First-principles data

WC predicts that MgZnSe2 (space group P-4m2) (+2.25% biaxial strain in the (001) plane) has a strain energy E_s of 4.131 meV atom⁻¹ and a mean biaxial stress (tension positive) of 1.155 GPa.
HISS predicts that D022 VAl3 (space group I4/mmm) (+0.5% biaxial strain in the (110) plane) has a strain energy E_s of 0.789 meV atom⁻¹ and a mean biaxial stress (tension positive) of 1.761 GPa.
BEEF-vdW predicts that Zn₂OS (space group I-42d) (-1.2% biaxial strain in the (100) plane) has a strain energy E_s of 1.452 meV atom⁻¹ and a mean biaxial stress (tension positive) of -1.175 GPa.
GGA-PBEsol gives K4SiGeP4 (space group I222) (-2% uniaxial strain along [001]) a strain energy E_s of 1.462 meV atom⁻¹ and a σ (uniaxial, tension positive) of -0.877 GPa.
r²SCAN predicts that SnCdCu₂S₂Se₂ (space group C2) (+1.5% biaxial strain in the (001) plane) has a strain energy E_s of 2.701 meV atom⁻¹ and a mean biaxial stress (tension positive) of 1.254 GPa.
r²SCAN+D3(BJ) gives InSe (space group C2/m) (+0.75% biaxial strain in the (100) plane) (remark: doubtful: it relaxed to a cell whose proportions differ from the given one's by over 8%) a strain energy E_s of 0.512 meV atom⁻¹ and a mean biaxial stress (tension positive) of 0.405 GPa.
DFT-LDA gives zinc-blende CdTe (space group F-43m) (-1.6% uniaxial strain along [110]) a strain energy E_s of 1.206 meV atom⁻¹ and a σ (uniaxial, tension positive) of -0.708 GPa.
r²SCAN predicts that Be₂FrBO₃F₂ (space group R32) (+2% biaxial strain in the (0001) plane, other dimensions held) has a strain energy E_s of 8.506 meV atom⁻¹ and a mean biaxial stress (tension positive) of 4.632 GPa.
r²SCAN gives InGaS2 (space group Pmn21) (-2.4% uniaxial strain along [010]) a strain energy E_s of 3.614 meV atom⁻¹ and a σ (uniaxial, tension positive) of -1.905 GPa.
PET-OMat-S+D3(BJ) (machine-learned potential) gives tetragonal GeO₂ (+6.75% shear strain between [001] and [110]) a strain energy E_s of 18.95 meV atom⁻¹ and a shear stress σ_s of 9.342 GPa.
SevenNet-0 (machine-learned potential) gives SrBa₂O₃ (space group Immm) (-3% uniaxial strain along [010]) a strain energy E_s of 5.708 meV atom⁻¹ and a σ (uniaxial, tension positive) of -3.106 GPa.
r²SCAN gives ScSbSe (space group P4/nmm) (+4.5% uniaxial strain along [001]) (remark: doubtful) a strain energy E_s of 13.73 meV atom⁻¹.
GGA-PBEsol gives AlGaN₂ (space group R-3m) (+1.5% uniaxial strain along [0001]) a strain energy E_s of 3.290 meV atom⁻¹ and a σ (uniaxial, tension positive) of 8.464 GPa.
r²SCAN gives CdMgGe₂P₃As (space group P1) (+4.5% uniaxial strain along [010], other dimensions held) a strain energy E_s of 15.05 meV atom⁻¹ and a σ (uniaxial, tension positive) of 4.584 GPa.
OFR2 predicts that CdLa3O (space group Pm-3m) (+2% uniaxial strain along [110]) has a strain energy E_s of 2.791 meV atom⁻¹ and a σ (uniaxial, tension positive) of 1.791 GPa.
DFT-LDA gives W₂InScN₆ (space group Pm) (-1% biaxial strain in the (100) plane) a strain energy E_s of 1.965 meV atom⁻¹ and a mean biaxial stress (tension positive) of -2.109 GPa.